## H2NbBiO6 in R-3
DFT (PBE) results
density ρ: 6.763 g cm⁻³
mean nearest-neighbour distance: 1.574 Å
lattice parameter a: 4.782 Å
lattice parameter c: 14.88 Å
average of the 3 shortest interatomic distances from the H site: 1.446 Å

## ordered W0.5Mo0.5Se2 in #11
PBE+D3(BJ) results
density ρ: 8.127 g cm⁻³
mean nearest-neighbour distance: 2.543 Å
lattice parameter a: 5.915 Å
unit cell dimension b: 3.280 Å
lattice parameter c: 12.59 Å
conventional unit-cell parameter β: 94.72 degrees